Simulation summary

At the harmonic transition-state theory on optB88-vdW//rev-vdW-DF2 level, the reaction Ti(CH3)Cl3* → Ti(CH2)Cl3* + H* on Al-terminated γ-TiAl(110) precovered with 8.8 H per nm² (1.37 nm² cell) (remark: the same calculation in rev-vdW-DF2 missed its lab check on clean surfaces' barriers; may be too fast, as any rise to the separated fragments isn't counted) shows a log10 of the forward rate constant in s⁻¹ (200 °C) of 1.0, a log10 of the forward rate constant in s⁻¹ (300 °C) of 3.1, a log10 of the forward rate constant in s⁻¹ (400 °C) of 4.6 and a log10 of the reaction probability per collision from the gas (300 °C, if the layer doesn't block it) of 0.0.

According to harmonic transition-state theory on RPBE//rev-vdW-DF2, the reaction Ir(acac)(CO)2* → Ir(CH3C(O)CHC(CH2)O)(CO)2* + H* on Ir(100) (acac: acetylacetonate) (remark: it probably has a faster way to split) has a log10 of the forward rate constant in s⁻¹ (200 °C) of 6.1, a log10 of the forward rate constant in s⁻¹ (300 °C) of 7.3, a log10 of the forward rate constant in s⁻¹ (400 °C) of 8.1, a log10 of the backward rate constant in s⁻¹ (300 °C, per site at unit coverages) of 0.9 and a log10 of the reaction probability per collision from the gas (300 °C) of -2.7.